rock salt-type GaN:Ca,Ge (4.17% Ca, 4.17% Ge, relative to all cations), σ = 0, single SQS configuration, Ga44Ca2Ge2N48 by r2SCAN+rVV10 → volume per cation 19.04 Å^3